r²SCAN, with independent particles gives UCa3N4 [I4/mmm, No. 139] (gap: own, wavelength: 532, pitch: 239, height: 266) a n_film(532 nm) of 3.72 and a film extinction coefficient at 532 nm of 0.51.
r²SCAN predicts that Ba3Sc2O7 [I4/mmm] has an average volume per atom of 15.8 A^3/atom.
HSE06 gives wurtzite CdO a BTE-calculated a-axis lattice thermal conductivity κ_L at T = 300 K at the HSE06 level of 18.92 W m-1 K-1, a lattice thermal conductivity along the b axis at 300 K from the Boltzmann transport equation with HSE06 of 18.92 W m-1 K-1, a κ_L along c at 300 K (HSE06, phonon BTE) of 24.52 W m-1 K-1, a MFP below which phonons contribute 50% of κ_lat at 300 K (HSE06, BTE) of 41.6 nm, an isotopically pure mean κ_L at 300 K (HSE06, BTE) of 21.70 W m-1 K-1 and a 4ph share of the total scattering rate of heat-carrying phonons at 300 K (HSE06 phonon BTE) of 13.0 %.
HSE06 gives AgZnInSe3 [I-42d] a calculated direct band gap of 1.25 eV, a crystal density of 5.50 g/cm^3 and a signed distance to the hull of all other phases (positive above) of 16 meV per atom.
Boltzmann equation in r²SCAN gives ZrBaTeO6 [P-31c, No. 163] a fraction of the phonon thermal conductivity carried by interband tunneling at 300 K (r2SCAN BTE) of 5.75 %, a r2SCAN Boltzmann-transport lattice thermal conductivity anisotropy (highest/lowest direction) at 300 K of 1.62, a lowest principal lattice thermal conductivity at 300 K from the phonon Boltzmann equation with r2SCAN force constants of 2.78 W m-1 K-1, an average relative linewidth ⟨Γ/ω⟩ at 300 K from the r2SCAN phonon Boltzmann equation of 1.45 % and an avg. lattice thermal conductivity (LTC) at 300 K with the r2SCAN meta-GGA of 3.93 W m-1 K-1.
Boltzmann transport at a constant relaxation time (r²SCAN's bands fitted to HSE06's, with spin-orbit coupling) predicts that ottemannite Sn2S3 (temperature: 600, bands: hse06, doping: 19) has a p-type Seebeck coefficient S (10¹⁹ cm⁻³, 600 K, CRTA) of 409 μV K⁻¹, a hole inertial (conductivity) effective mass at 600 K for p = 10¹⁹ cm⁻³ of 0.82 m_e, a p-type complexity factor N_v*K* at 600 K and p = 10¹⁹ cm⁻³ of 1.8, a power factor S²σ at optimal hole doping at 600 K for a relaxation time of 10 fs of 17.2 μW/(cm K²), a p-type PF_max (best axis, 600 K, τ = 10 fs) of 26.5 μW/(cm K²) and a best-to-worst-axis S²σ ratio at 600 K, at the hole concentration that maximizes the best-axis S²σ of 7.9.
r²SCAN predicts that TiSc3O6 [R-3, No. 148] has a crystal density of 3.97 g/cm^3, a signed distance to the hull of all other phases (positive above) of 24 meV per atom and a crystal binding energy relative to isolated atoms of 7.04 eV atom⁻¹.
r²SCAN+rVV10 gives NbLiCs2Te4 [Fddd, No. 70] a formation energy from the elements of -0.97 eV atom⁻¹.
G₀W₀@r²SCAN gives InTi2N MAX phase an inelastic lifetime τ of 2 eV electrons in the G0W0 approximation of 3.8 fs, a G0W0 electron inelastic mean free path at 2 eV of 0.8 nm, a G0W0 electron inelastic mean free path at 5 eV of 0.6 nm, a τ_h at 2 eV (G₀W₀) of 6.3 fs and an inelastic mean free path (IMFP) of 2 eV holes from G₀W₀ of 2.1 nm.
r²SCAN predicts that ScZr4N4 [C2/m] has a modulus of elasticity in shear of 123 GPa and a Young's modulus of 308 GPa.
Boltzmann equation in the hybrid HSE06, with P's mass set to 74.9 gives ordered Ga0.5Al0.5As0.5P0.5 [R3m, No. 160] (temperature: 300, grain: 20, mass of: P, mass: 74.9) a HSE06 mean phonon thermal conductivity κ_ph from the Boltzmann transport equation for 20 nm grains at 300 K with the mass of one atomic species altered of 7.32 W m-1 K-1.
r²SCAN gives Al4Fe3Mn2 [P-3m1, No. 164] a net magnetization of 1.49 μB per atom.
HSE06, with r²SCAN's spin-orbit correction predicts that Al2SiTe [I-42d] has a calculated energy gap of the photodiode's absorbing layer of 1.48 eV.
Experimentally, CdSe (hexagonal, P63mc) has a thermal conductivity of 6.9 W/(m K) (single crystal, along c). Experimentally, CdSe (hexagonal, point group 6mm, P63mc) has a thermal conductivity of 6.2 W/(m K) (single crystal, in the basal plane, 293 K). HSE06 gives CdSe [P63mc, No. 186] a BTE-calculated a-axis lattice thermal conductivity κ_L at T = 300 K at the HSE06 level of 7.61 W m-1 K-1, a lattice thermal conductivity along the b axis at 300 K from the Boltzmann transport equation with HSE06 of 7.61 W m-1 K-1, a κ_L along c at 300 K (HSE06, phonon BTE) of 6.37 W m-1 K-1, a MFP below which phonons contribute 50% of κ_lat at 300 K (HSE06, BTE) of 215.9 nm, an isotopically pure mean κ_L at 300 K (HSE06, BTE) of 7.33 W m-1 K-1 and a 4ph share of the total scattering rate of heat-carrying phonons at 300 K (HSE06 phonon BTE) of 30.4 %.
AMSET without the carriers' screening of phonons (r²SCAN's bands fitted to HSE06's, with spin-orbit coupling) predicts that In2Mg3Se6 [R-3m, No. 166] (temperature: 600, bands: hse06, carriers: electrons, doping: 19) has an AMSET thermopower at n = 10¹⁹ cm⁻³ and T = 600 K of -170 μV K⁻¹, a (S²σ)_max (n-type, T = 600 K, AMSET) of 2.2 μW/(cm K²), an n-type PF_max at 600 K (AMSET, best axis) of 3.0 μW/(cm K²), a ratio of the maximum n-type power factor along the best axis to the worst-axis power factor at the same carrier concentration (AMSET, 600 K) of 6.5 and a zT_max (n-type, 600 K, assumed κ_lat) of 0.12.
r²SCAN gives SnAg6Mg [Pmm2, No. 25] a net magnetization of 0.00 μB per atom.
Boltzmann equation in PET-MAD, on a structure that the potential relaxed and DFT didn't, with Bi's mass set to 74.9 predicts that BiAc [Fm-3m, No. 225] (temperature: 300, mass of: Bi, mass: 74.9) (remark: without scattering by electrons; metallic, and in good metals electrons carry most of the heat; the lattice part leaves out scattering by electrons, so may be too high) has a c-axis lattice thermal conductivity κ_l at T = 300 K from Boltzmann transport with a machine-learning force field (MLFF) and a modified mass for one atomic species of 5.13 W m-1 K-1.
perturbation theory (r²SCAN) gives AuSbS [Pca21, No. 29] an ε_∞ used in AMSET of 14.1.
HSE06 predicts that In2TeSe4 [I4/m] has a calculated direct band gap of 2.21 eV.
r²SCAN+rVV10 gives In4RhNiTm3 [P-6, No. 174] a formation energy from the elements of -0.69 eV atom⁻¹.
r²SCAN gives Mg8Dy3 [R-3m, No. 166] a formation energy from the elements of -0.08 eV atom⁻¹.
the Boltzmann equation for a metal (on r²SCAN's electron-phonon coupling, with PBEsol's spin-orbit correction) predicts that Y5TeS5 [C2/m, No. 12] has a r2SCAN electron mean free path at 300 K, including any spin-orbit correction of 5.6 nm, a phonon-limited electrical resistivity at 300 K (r2SCAN, including any spin-orbit correction) of 38.69 μΩ-cm, a 300 K resistivity of 8-nm-wide square nanowires from r2SCAN, corrected for spin-orbit interaction where applicable of 44.4 μΩ-cm, a r2SCAN Drude scattering time τ of electrons at 300 K, including any SOC correction of 7.8 fs, a resistivity along the most resistive direction divided by that along the least resistive (r²SCAN, any spin-orbit correction included) of 1.66 and a minimum over directions of the phonon-limited resistivity ρ at 300 K (r2SCAN, with SOC correction if any) of 31.37 μΩ-cm.
r²SCAN gives CaSb2Te4 [R-3m, No. 166] a crystal density of 5.53 g/cm^3, a signed distance to the hull of all other phases (positive above) of 36 meV per atom and a crystal binding energy relative to isolated atoms of 2.93 eV atom⁻¹.
In the lab, CuAlSe2 (I-42d) shows a band gap of 2.67 eV (direct). HSE06 gives chalcopyrite CuAlSe2 [I-42d] a calculated direct band gap of 2.30 eV and a calculated SOC-corrected band gap of 2.26 eV.